Computed values

Y$_3$Au$_3$Ag$_3$AlGa$_2$ (Imm2, #44) by PBEsol -> cell volume per atom 19.1 Å³ per atom
Sc$_9$Hf$_2$Zr (Immm, #71), uniaxially strained by -2.25% along [010], zero transverse strain by PBEsol (remark: without LO-TO splitting) -> ω$_{max}$(Γ) 214 cm^-1
WMo$_3$S$_6$Te$_2$ (P3m1, #156), (0001)-plane biaxial strain: -1.2% by PBEsol+DMFT -> largest long-lived d-shell local moment in the paramagnetic state 0.016 μB, highest instantaneous on-site magnetic moment of the d electrons 1.751 μB
ZrTi$_2$Ru (P4mm, #99) by optPBE-vdW -> cell volume per atom 17.4 Å³ per atom
InS (R3m) by r²SCANh -> calculated band gap E$_g$ 1.75 eV [measured: InS (orthorhombic, Pnnm): band gap = 1.9 eV]
K$_3$F$_2$Br (Immm, #71), uniaxial strain ε = +3% along [100] by PBEsol -> calculated direct band gap 4.616 eV
CaIn$_2$SnO$_6$ (R3, #146) by HSE06 -> calculated band gap E$_g$ 3.35 eV
MgHfZn$_6$ (P4/mmm, #123) by MS-B86bl -> cell volume per atom 16.1 Å³ per atom
HfSc$_3$In$_4$ (I4/mmm, #139) by r2SCAN (remark: without LO-TO splitting) -> ω$_{max}$(Γ) 254 cm^-1
CuZnBi (Cmcm, #63) by r2SCAN -> DOS within ~0.2 eV of E$_F$ 0.260 states/eV per atom
Ag$_2$Ga$_2$GeO$_6$ (C2/m, #12) by PBEsol -> shortest Ga nearest-neighbour distance 1.966 Å, distance from Ga to its farthest first-shell neighbor 2.018 Å
Nb2IrCo5 (Amm2) by r²SCAN+rVV10 -> cell volume per atom 12.2 Å³ per atom
C2MgN2S2 (P21/c), on the lattice of C2HgN2S2 by r²SCAN+D3(BJ) (remark: without LO-TO splitting) -> ω$_{max}$(Γ) 2158 cm^-1
Ca2Zn3La (P4/mmm) by SevenNet-0 (machine-learned potential) -> cell volume per atom 25.6 Å³ per atom
BaCaCdSe$_3$ (Cmcm, #63) by r2SCAN -> frequency of the lowest Γ-point optical mode (negative values denote imaginary frequencies) 32.93 cm^-1, ε$_∞$ (isotropic average) 5.488, polarization-averaged long-wavelength refractive index 2.343
CaMgSi2Ge (Pm) by r²SCAN+D3(BJ) -> enthalpy of mixing ΔH$_{mix}$ from the Pmn21 end members CaMgSi$_3$ and CaMgGe$_3$ 11.78 meV per atom
Ca$_2$Pd$_3$Ag (R$\bar{3}$m, #166) by r2SCAN -> room-temperature resistivity 10.2 μΩ cm
B$_2$CSe (I$\bar{4}$2d, #122) by PBEsol -> C$_{13}$ 108.9 GPa, C$_{33}$ 408.8 GPa, C$_{44}$ 215.4 GPa, polycrystalline Poisson's ratio ν (Hill average) 0.147, longitudinal acoustic velocity (polycrystalline average) 9.628 km s⁻¹, shear sound speed (polycrystalline) 6.196 km s⁻¹
Sr$_3$Ga$_2$SnPb (Imm2, #44) by MS-PBEl -> E$_f$ -0.59 eV per atom
CuNi$_4$Zn$_5$ (P4/mmm, #123) by HISS -> calculated band gap E$_g$ 0.00 eV
Cu2Al2SeSTe2 (C2) by PBEsol -> cell volume per atom 23.0 Å³ per atom
Rh2CuSn (Fm-3m), on the lattice of Rh2CuGe by mBEEF -> DOS within ~0.2 eV of E$_F$ 0.327 states/eV per atom, avg. Fermi velocity v$_F$ 6.115 10⁵ m/s
Be$_4$Se$_3$O (P$\bar{4}$3m, #215), uniaxially strained by +2% along [110], zero transverse strain by N12 -> calculated band gap E$_g$ 1.55 eV
ordered Sn$_{0.375}$Ge$_{0.375}$Si$_{0.25}$ (R3m, #160) by PET-OMAD-S (machine-learned potential) -> cell volume per atom 26.1 Å³ per atom